Simulation summary

am-InGaZnO4, Ga atom (with a share of the trapped electrons; neighbours O at 1.90, 1.91, 1.92 and 2.32 Å; nearest metal Ga at 2.71 Å; 1.67 Å from the defect) at an O vacancy (charge 0; the missing O was bonded to 1 In, 2 Ga and 1 Zn; nearest metals Ga at 1.5 Å, Ga at 1.7 Å, Zn at 2.2 Å, In at 2.4 Å and Ga at 3.5 Å) | HSE06 on r2SCAN geometries (remark: such values missed their lab check; a learned potential made the glass; the sign means little, as η is near 1) | ⁷¹Ga quadrupole coupling C_Q (eQV_zz/h): 7.2 MHz | η_Q: 0.89